Computed values

rhombohedral SnMnMg2O6 in R3
functional: r2SCAN+U
on-site magnetic moment m_Mn: 2.67 μ_B